According to ωB97M-V/SMD//B3LYP-D4 with no outer waters, aqueous [Zn(C7H3NO4)(H2O)4] (octahedral, singlet, ligand bound by 1 carboxyl O and 1 ring N; ligand, in any protonation state: dipicolinate) has a Zn IAO atomic charge of 1.56 e, an intrinsic atomic orbital charge on the dipicolinate ligand of -1.68 e, a mean IAO charge of the aqua ligands of 0.03 e and a most positive H atomic charge (IAO) of 0.432 e.
According to ωB97M-V/SMD//B3LYP-D4 with no outer waters, [Zn(C7H4O3)(H2O)4] dissolved in water (octahedral, singlet, ligand bound by 1 carboxyl O and 1 phenolic O; ligand, in any protonation state: salicylate) has a Zn IAO atomic charge of 1.56 e, an intrinsic atomic orbital charge on the salicylate ligand of -1.79 e, a mean IAO charge of the aqua ligands of 0.06 e and a most positive H atomic charge (IAO) of 0.430 e.